Computed values

| Formula | Case | Method | Remark | Result |
|---|---|---|---|---|
| clean (110) surface of molybdenum | reaction Mo(CO)6 → Mo(CO)5* + CO* at a full inhibitor layer of methanethiol (bound by MeSH → CH3S* + ½ H2; 7.8 per nm²), 10 Pa gas pressure, 1.54 nm² cell | transition-state theory on optB88-vdW//r2SCAN+rVV10 | not checked against measurements; from a constrained structure, not a true saddle; with estimated vibrations | activation energy for reaction out of the adsorbed state from the Arrhenius equation at 250 °C 1.01 eV; log10(k/s⁻¹) from the adsorbed state at 250 °C -0.8; log k_b (base 10, backward reaction, s⁻¹) at 250 °C 9.0; log10 of the forward rate per site in s⁻¹ at 250 °C, ignoring the reverse reaction -8.9 |
| amorphous SiO2 with 4.1 OH/nm² | reaction O-H* + AlEt3 → O-AlEt2* + C2H6 (AlEt3 = triethylaluminium) at a full inhibitor layer of (dimethylamino)trimethylsilane (bound by SiMe3(NMe2) + H* → SiC3H9* + C2H7N; 2.8 per nm²), 10 Pa gas pressure, 1.45 nm² cell | transition-state theory on HSE06-D3(BJ)//r2SCAN+rVV10 | not checked against measurements; one patch of a glass that a learned potential made; the slab has a lower form; with estimated vibrations | activation energy for reaction out of the adsorbed state from the Arrhenius equation at 250 °C 1.72 eV; log10(k/s⁻¹) from the adsorbed state at 250 °C -6.6; log k_b (base 10, backward reaction, s⁻¹) at 250 °C -19.0; log10 of the probability of reaction per gas-surface collision at 250 °C -18.0 |
| bare Cu(111) | reaction Ru(tmm)(CO)3 → Ru(tmm)(CO)2* + CO* (Ru(tmm)(CO)3 = tricarbonyl(trimethylenemethane)ruthenium) at a full inhibitor layer of butanethiol (bound by BuSH → C4H9S* + ½ H2; 6.1 per nm²), 1.48 nm² cell, gas at 10 Pa | transition-state theory on rev-vdW-DF2//r2SCAN+rVV10 | not checked against measurements; a structure isn't fully relaxed; a surface atom is drawn up, over an unknown barrier; from a constrained structure, not a true saddle; the inhibitors move aside, over an unknown barrier; with estimated vibrations | activation energy for reaction out of the adsorbed state from the Arrhenius equation at 250 °C 4.07 eV; log10(k/s⁻¹) from the adsorbed state at 250 °C -26.2; log10 of the probability of reaction per gas-surface collision at 250 °C -42.2 |
| clean (100) surface of TiN | reaction [C4H9S]* + Ru(EtCp)(dmpd) → dmpd* + [C4H9S]Ru(EtCp) (Ru(EtCp)(dmpd) = (2,4-dimethylpentadienyl)(ethylcyclopentadienyl)ruthenium) at a full inhibitor layer of butanethiol (bound by BuSH → C4H9S* + ½ H2; 5.6 per nm²), less one molecule per cell,, 10 Pa gas pressure, 1.78 nm² cell | transition-state theory on optB88-vdW//r2SCAN+rVV10 | not checked against measurements; from a constrained structure, not a true saddle; its electronic state is in doubt; the reference layer relaxed to a lower form; with estimated vibrations | activation energy for reaction out of the adsorbed state from the Arrhenius equation at 250 °C 5.80 eV; log10(k/s⁻¹) from the adsorbed state at 250 °C -42.3 |
| amorphous Al2O3 with 7.2 OH/nm² | reaction O-H* + MoCp2H2 → O-MoH2(C5H5)* + CpH (MoCp2H2 = bis(cyclopentadienyl)dihydridomolybdenum) at a full inhibitor layer of acetylacetone (enol) (bound by Hacac + OH* → C5H7O2* + H2O; 3.6 per nm²), 10 Pa gas pressure, 1.11 nm² cell | transition-state theory on r2SCAN+rVV10 | not checked against measurements; from a constrained structure, not a true saddle; one patch of a glass that a learned potential made; the slab has a lower form; with estimated vibrations | activation energy for reaction out of the adsorbed state from the Arrhenius equation at 250 °C 4.74 eV; log10 of the prefactor of the reaction from the adsorbed state in s⁻¹ at 250 °C 12.3; log10(k/s⁻¹) from the adsorbed state at 250 °C -33.4; log10 of the probability of reaction per gas-surface collision at 250 °C -45.3 |
| clean (111) surface of platinum | reaction Hf(NMe2)4 → C8H23HfN4* + H* (by C-H scission; Hf(NMe2)4 = tetrakis(dimethylamido)hafnium) at a full inhibitor layer of acetylacetone (enol) (bound by Hacac → C5H7O2* + ½ H2; 2.4 per nm²), less one molecule per cell,, 10 Pa gas pressure, 1.67 nm² cell | transition-state theory on rev-vdW-DF2//r2SCAN+rVV10 | not checked against measurements; with estimated vibrations | activation energy for reaction out of the adsorbed state from the Arrhenius equation at 250 °C 0.26 eV; log10(k/s⁻¹) from the adsorbed state at 250 °C 6.7; log k_b (base 10, backward reaction, s⁻¹) at 250 °C 7.0; log10 of the probability of reaction per gas-surface collision at 250 °C -3.5 |
| hydroxylated monoclinic ZrO2(-111), with 4.5 bridging OH per nm², carrying the product of O-H* + RuO4 → O-RuO3(OH)* | reaction RuO3(OH)* + H2 → (RuO3(OH)·H2)* (with its H-H bond parted), 10 Pa gas pressure, 1.33 nm² cell | transition-state theory on optB88-vdW//r2SCAN+rVV10 | not checked against measurements | activation energy for reaction out of the adsorbed state from the Arrhenius equation at 250 °C 0.15 eV; log10(k/s⁻¹) from the adsorbed state at 250 °C 9.8; log k_b (base 10, backward reaction, s⁻¹) at 250 °C -12.9; log10 of the probability of reaction per gas-surface collision at 250 °C -3.6 |
| amorphous HfO2 with 6.7 OH per nm² | reaction O-H* + Ru(EtCp)2 → O-Ru(EtCp)* + EtCpH (Ru(EtCp)2 = bis(ethylcyclopentadienyl)ruthenium) at a full inhibitor layer of butanethiol (bound by BuSH + OH* → C4H9S* + H2O; 3.3 per nm²), less one molecule per cell,, 1.19 nm² cell, gas at 10 Pa | transition-state theory on HSE06-D3(BJ)//r2SCAN+rVV10 | not checked against measurements; a lower path may exist; one patch of a glass that a learned potential made; with estimated vibrations | activation energy for reaction out of the adsorbed state from the Arrhenius equation at 250 °C 2.41 eV; log10(k/s⁻¹) from the adsorbed state at 250 °C -10.7; log k_b (base 10, backward reaction, s⁻¹) at 250 °C 5.4; log10 of the forward rate per site in s⁻¹ at 250 °C, ignoring the reverse reaction -14.9 |
| clean (0001) surface of ruthenium | reaction MoO2Cl2 → MoOCl2* + O* at a full inhibitor layer of butanethiol (bound by BuSH → C4H9S* + ½ H2; 5.7 per nm²), 10 Pa gas pressure, 1.57 nm² cell | transition-state theory on rev-vdW-DF2//r2SCAN+rVV10 | not checked against measurements; from a constrained structure, not a true saddle; the inhibitors move aside, over an unknown barrier; the top may be a constrained point on the way into the layer; with estimated vibrations | activation energy for reaction out of the adsorbed state from the Arrhenius equation at 400 °C 2.08 eV; log10(k/s⁻¹) from the adsorbed state at 400 °C -3.0; log k_b (base 10, backward reaction, s⁻¹) at 400 °C -2.0; log10 of the forward rate per site in s⁻¹ at 400 °C, ignoring the reverse reaction -12.1 |
| OH-terminated disordered RuO2 layer on Ru(0001) at 3.8 OH/nm², modelling native ruthenium oxide | reaction MoCl5 → MoCl4* + Cl* at a full inhibitor layer of (dimethylamino)trimethylsilane (bound by SiMe3(NMe2) + H* → SiC3H9* + C2H7N; 2.5 per nm²), less one molecule per cell,, 10 Pa gas pressure, 1.57 nm² cell | transition-state theory on r2SCAN+rVV10 | not checked against measurements; one patch of a glass that a learned potential made; with estimated vibrations | activation energy for reaction out of the adsorbed state from the Arrhenius equation at 400 °C 0.18 eV; log10 of the prefactor of the reaction from the adsorbed state in s⁻¹ at 400 °C 13.2; log10(k/s⁻¹) from the adsorbed state at 400 °C 11.9; log k_b (base 10, backward reaction, s⁻¹) at 400 °C 12.1; log10 of the forward rate per site in s⁻¹ at 400 °C, ignoring the reverse reaction 4.1 |
| Si(100)-2×1:H, with a single H on every dimer atom | reaction Si-H* + Mo(NMe2)4 → Si-Mo(NMe2)3* + HNMe2 (Mo(NMe2)4 = tetrakis(dimethylamido)molybdenum), 10 Pa gas pressure, 1.18 nm² cell | transition-state theory on r2SCAN+rVV10 | this method missed its lab check on sticking probabilities; a higher saddle may lie on the way; an electron probably moves on adsorption | activation energy for reaction out of the adsorbed state from the Arrhenius equation at 250 °C 0.69 eV; log10 of the prefactor of the reaction from the adsorbed state in s⁻¹ at 250 °C 13.3; log10(k/s⁻¹) from the adsorbed state at 250 °C 6.6 |
| a-Si3N4 with 4.3 NH2/nm² and 4.3 NH/nm² | reaction N-H* + HfCp(NMe2)3 → N-Hf(C5H5)(NMe2)2* + HNMe2 (HfCp(NMe2)3 = (cyclopentadienyl)tris(dimethylamido)hafnium) at a full inhibitor layer of 2,2,6,6-tetramethyl-3,5-heptanedione (enol) (bound by Hthd + NH2* → C11H19O2* + NH3; 1.7 per nm²), less one molecule per cell,, 10 Pa gas pressure, 1.16 nm² cell | transition-state theory on r2SCAN+rVV10 | not checked against measurements; its edge-sharing tetrahedra may be unusually reactive; one patch of a glass that a learned potential made; the reference layer relaxed to a lower form; the slab has a lower form; with estimated vibrations | activation energy for reaction out of the adsorbed state from the Arrhenius equation at 250 °C 0.93 eV; log10 of the prefactor of the reaction from the adsorbed state in s⁻¹ at 250 °C 10.4; log10(k/s⁻¹) from the adsorbed state at 250 °C 1.4; log k_b (base 10, backward reaction, s⁻¹) at 250 °C 10.2; log10 of the probability of reaction per gas-surface collision at 250 °C -9.8 |
| amorphous Ta2O5 with 4.7 OH/nm² | reaction O-H* + SiMe2(NMe2)2 → O-SiMe2(NMe2)* + HNMe2 (SiMe2(NMe2)2 = bis(dimethylamino)dimethylsilane), 10 Pa gas pressure, 1.27 nm² cell | transition-state theory on r2SCAN+rVV10 | this method missed its lab check on sticking probabilities; a lower path may exist; one patch of a glass that a learned potential made; the saddle may be that of another motion; the slab has a lower form; with estimated vibrations | activation energy for reaction out of the adsorbed state from the Arrhenius equation at 250 °C 0.49 eV; log10 of the prefactor of the reaction from the adsorbed state in s⁻¹ at 250 °C 14.5; log10(k/s⁻¹) from the adsorbed state at 250 °C 9.8; log k_b (base 10, backward reaction, s⁻¹) at 250 °C 3.7; log10 of the probability of reaction per gas-surface collision at 250 °C 0.0 |
| amorphous WO3 with 4.1 OH per nm² (a model of tungsten's native oxide) | reaction O-H* + Ru(EtCp)2 → O-Ru(EtCp)* + EtCpH (Ru(EtCp)2 = bis(ethylcyclopentadienyl)ruthenium) at a full inhibitor layer of butylphosphonic acid (bound by BuPO3H2 + OH* → PC4H10O3* + H2O; 1.4 per nm²), 1.46 nm² cell, gas at 10 Pa | transition-state theory on optB88-vdW//r2SCAN+rVV10 | not checked against measurements; an upper limit; from a constrained structure, not a true saddle; its electronic state is in doubt; one patch of a glass that a learned potential made; with estimated vibrations | activation energy for reaction out of the adsorbed state from the Arrhenius equation at 250 °C 1.19 eV; log10(k/s⁻¹) from the adsorbed state at 250 °C 1.7 |
| amorphous TiO2 with 4.1 OH per nm² | reaction O-H* + MoO2Br2 → O-MoO2Br* + HBr, 1.46 nm² cell, gas at 10 Pa | transition-state theory on rev-vdW-DF2//r2SCAN+rVV10 | this method missed its lab check on sticking probabilities; a higher saddle may lie on the way; a lower path may exist; one patch of a glass that a learned potential made | activation energy for reaction out of the adsorbed state from the Arrhenius equation at 250 °C 0.31 eV; log10(k/s⁻¹) from the adsorbed state at 250 °C 10.3; log k_b (base 10, backward reaction, s⁻¹) at 250 °C 10.8; log10 of the probability of reaction per gas-surface collision at 250 °C -0.2 |
| bare W(110) | reaction C6H6N* + NH3 → aniline + NH2* at a full inhibitor layer of aniline (bound by aniline → C6H6N* + ½ H2; 2.0 per nm²), 1.48 nm² cell, gas at 10 Pa | transition-state theory on optB88-vdW//r2SCAN+rVV10 | r2SCAN+rVV10 missed its lab check on layers' densities and losses; a higher saddle may lie on the way; the reference surface relaxed to a lower form | activation energy for reaction out of the adsorbed state from the Arrhenius equation at 250 °C 0.54 eV; log10(k/s⁻¹) from the adsorbed state at 250 °C 6.8; log k_b (base 10, backward reaction, s⁻¹) at 250 °C 12.7; log10 of the probability of reaction per gas-surface collision at 250 °C -10.9 |